First-principles data

r2SCAN+rVV10 predicts that orthorhombic HgNa4As2 (No. 24) has an atomic volume of 22.9 Å^3/atom. r2SCAN+rVV10 predicts that BaSb2O4 (P-1) has an atomic volume of 17.6 Å^3/atom.